Computed values

| Formula | Symmetry | System | Functional | Remark | Result |
|---|---|---|---|---|---|
| gaseous RhF(OH) | - | name: fluoro(hydroxo)rhodium | PBE0-D3(BJ)//ωB97X-D3(BJ) | the doublet is spin-contaminated, so the true gap may differ much | electronic energy difference E(doublet) − E(quartet) 0.33 eV |
| gaseous Hdmap | - | 10 Pa in 100 Pa of N2, Hdmap: 1-dimethylamino-2-propanol | unimolecular rate theory on ωB97M(2)//PBE0-D3(BJ) | the same calculation in ωB97M-V missed its lab check on main-group rates; faster routes may be missing | log10 of an upper bound on the total one-step unimolecular decomposition rate in s⁻¹ at 100 °C -25.5; log10 of an upper bound on the total one-step unimolecular decomposition rate in s⁻¹ at 200 °C -16.2; log10 of an upper bound on the total one-step unimolecular decomposition rate in s⁻¹ at 300 °C -9.8; log10 of an upper bound on the total one-step unimolecular decomposition rate in s⁻¹ at 400 °C -5.2; T at which k_uni,max = 0.01 s⁻¹ (upper bound, all one-step unimolecular decomposition channels) 495 °C |
| non-crystalline Ga2O3 | - | O atom (bonded to 3 Ga at 1.85 to 1.98 Å), sample 1, generated by quenching, no defect introduced | r²SCAN | such values missed their lab check; a learned potential made the glass | C_Q(¹⁷O) -4.74 MHz; electric-field-gradient (EFG) asymmetry η 0.72 |
| polar orthorhombic (space group No. 29) HfO2 co-substituted with Gd (12.5% of cation sites) and Si (6.25% of cation sites) plus compensating O-site vacancies (3.12% of O sites) | - | no applied stress, random alloy modelled by one Hf26Gd4Si2O62 SQS, single-domain, axis convention: 1 the longest axis, 3 parallel to P on the fluorite-referenced branch | LDA | not checked against measurements; the polar phase is strongly distorted; functionals disagree widely | d33 -2.8 pm/V; d33,f with in-plane substrate clamping, along c -4.38 pm/V |
| clean C54-TiSi2(001) | - | tricarbonyl(trimethylenemethane)ruthenium adsorbed on a full inhibitor layer of butanal (bound by butanal → C4H7O* + H*; 3.8 per nm²), less one molecule per cell,, A = 1.57 nm² per cell | transition-state theory on r2SCAN+rVV10 | not checked against measurements; the inhibitors move aside, over an unknown barrier; the slab has a lower form; with estimated vibrations | kB T² d ln k_des/dT for molecular desorption at 250 °C 0.68 eV; log10 of the prefactor of molecular desorption in s⁻¹ at 250 °C 17.6; log10 k_des (k_des in s⁻¹) for desorption of the intact molecule at 150 °C 9.5; log10 k_des (k_des in s⁻¹) for desorption of the intact molecule at 250 °C 11.0; log10 k_des (k_des in s⁻¹) for desorption of the intact molecule at 350 °C 12.1 |
| ScRh3 | Pm-3m | r2SCAN-relaxed structure | r2SCAN + Boltzmann transport with a constant mean free path | this method missed its lab check; the mean Hall coefficient's sign depends on the scattering that is assumed; the bands' parts of the mean Hall coefficient nearly cancel, so unequal scattering could change even its sign | ordinary low-field Hall coefficient RH at 295 K (negative for electrons) -0.196 ×10⁻¹⁰ m³/C |
| substitutional Ru on the Mo site in freestanding 2H-MoS2 monolayer | - | - | r2SCAN+rVV10+SOC | such values missed their lab check | trap level Et − Ev (2+/+) -0.21 eV; trap depth Ec − Et (2+/+) 1.94 eV; Fermi-level position of the +2/+1 charge-state transition, with the vacuum level as zero -6.33 eV; trap level Et − Ev (+/0) 0.70 eV; trap depth Ec − Et (+/0) 1.03 eV; Fermi-level position of the +1/0 charge-state transition, with the vacuum level as zero -5.42 eV |
| Si(100)-(2×1) surface with every surface dimer terminated by one H per atom | - | etch step (*Si)2(*SiH)SiF + F2(g) → (*Si)(*SiH)SiF2 + *SiF (F2 breaking the Si-Si back bond), surface area of 1.18 nm² per cell | rev-vdW-DF2//r2SCAN+rVV10 | not checked against measurements | reaction energy referenced to the separated reactants -6.88 eV |
| interstitial N at the asymmetric 52.2° grain boundary (3 -4 0)/(2 -11 10) (Σ75) in bcc Mo | - | site ranked 1 of 147 from the most stable by a learned potential, 0.67 solute atoms per nm² | LAK + Landauer transport | the same calculation in r2SCAN missed its lab check on pure metals' clean boundaries | excess specific resistance relative to the clean boundary 0.024 fΩ m²; ASR (area-specific resistance) 1.02 fΩ m²; mean electron reflection probability for incidence from the (3 -4 0) grain 54.1 %; mean electron reflection probability for incidence from the (2 -11 10) grain 53.4 %; Landauer conductance divided by cross-sectional area 0.5257 ×10¹⁵ S/m² |
| Br in place of one Cu atom 2.1 Å below the Cu(111) surface | - | - | BEEF-vdW on rescaled rev-vdW-DF2 geometries | the same calculation in rev-vdW-DF2 missed its lab check on pure metals | incorporation energy of Br in place of Cu (Br supplied by gaseous HBr minus ½ H2, displaced atom going to crystalline Cu) 2.11 eV; E_seg (vs. equivalent site 4.1 Å deep, negative when this site is preferred) -0.17 eV |
| C6H6 adsorbed on Ru(0001) | - | - | rev-vdW-DF2 | this method missed its lab check on binding energies | free energy of adsorption with harmonic vibrational contributions at 200 °C and 10 Pa -1.27 eV; free energy of adsorption with harmonic vibrational contributions at 300 °C and 10 Pa -1.02 eV; free energy of adsorption with harmonic vibrational contributions at 400 °C and 10 Pa -0.78 eV |
| Ca-Zr co-doped wurtzite AlN with 16.7% Ca and 16.7% Zr on the cation sites | - | (0001) film, εxx = εyy = -3%, single SQS cell (Al32Ca8Zr8N48), single ferroelectric domain | r2SCAN+rVV10 | not checked against measurements | elastic stiffness C11 279 GPa; elastic stiffness C12 141 GPa; elastic stiffness C13 125 GPa; elastic stiffness C33 284 GPa; elastic stiffness C44 58 GPa |